regular Si-O bond near the interface of SiO2 on 4H-SiC(11-20), 0.2 Å into the 4H-SiC from interface 1, total charge 0, reaction: Si-O + H2 → Si-H + H-O; DFT (r2SCAN) (remark: one path at one site in one model; not checked against measurements); initial-state energy relative to the isolated neutral site and gas-phase H2 0.02 eV; apparent reaction barrier measured from the isolated neutral site and gaseous H2 3.26 eV; EFS − E(site⁰) − E(H2, gas) 1.82 eV
a regular Hf-O bond near the interface of amorphous HfO2 on amorphous SiO2, 0.9 Å into the amorphous HfO2 from interface 2, total charge 0, reaction: Hf-O + H2 → Hf-H + H-O; r2SCAN+rVV10 (remark: one path at one site in one model; the bonds that change differ from those named; not checked against measurements); initial-state energy relative to the isolated neutral site and gas-phase H2 0.34 eV; apparent reaction barrier measured from the isolated neutral site and gaseous H2 1.74 eV; EFS − E(site⁰) − E(H2, gas) 1.16 eV
normal Al-O bond in the near-interface region of Al2O3 on In0.5Ga0.5As(110), 1.8 Å into the amorphous Al2O3 from interface 1, the upper (110) face of In0.5Ga0.5As against Al2O3, total charge 0, reaction: Al-O + H2 → Al-H + H-O; r2SCAN+rVV10 (remark: one path at one site in one model; may include a change elsewhere in the stack; not checked against measurements); initial-state energy relative to the isolated neutral site and gas-phase H2 0.20 eV; apparent reaction barrier measured from the isolated neutral site and gaseous H2 1.05 eV; EFS − E(site⁰) − E(H2, gas) 1.02 eV